Calculated properties

Q: What does r2SCAN+U give for MnThF6 (Fm-3m)?
A: The cell volume per atom is 20.6 Å^3/atom.

Q: What does r2SCAN give for Li2CaAmH6 (Fm-3m, no. 225)?
A: The cell volume per atom is 9.8 Å^3/atom.

Task: estimate the r2SCAN result for YMn3NiB (P6/mmm, no. 191).
Answer: cell volume per atom 14.4 Å^3/atom

Q: What does HSE06 give for Li2BeP4O12 (C2221)?
A: The cell volume per atom is 13.3 Å^3/atom.